{"compound": "(101) face of α-cristobalite SiO₂ bearing 2.4 –OSi(CH3)3 and 2.4 –OH groups per square nanometer", "system": "band of the antisymmetric Si-C stretch of CH3 bonded to Si (mixed with the rock of CH3 bonded to Si; one mode per cell) at the reacting site after the step O-H* + SiMe3(NMe2) → O-SiMe3* + HNMe2, 1.6 nm² surface cell", "method": "r2SCAN+rVV10", "remark": "such values missed their lab check in r2SCAN+rVV10; one of several forms of this termination; the product may have lower forms", "harmonic wavenumber [cm-1]": 702, "harmonic wavenumber with D in place of H [cm-1]": 567}